Compound & Space group & Functional & Result \\
\hline
matlockite-type EuBrF & - & HSE06 & calculated minimum direct energy gap 3.28 eV \\
tetragonal CaAl2Cl8 & I41/acd, tetragonal & HSE06 & calculated minimum direct energy gap 6.95 eV; calculated band gap with SOC 6.92 eV \\